Calculated properties

According to DFT-HSE06, SnScAl₂ (P4/mmm) (remark: doubtful: it includes the strain energy of another functional's geometry) has a formation energy of -0.4 eV per atom.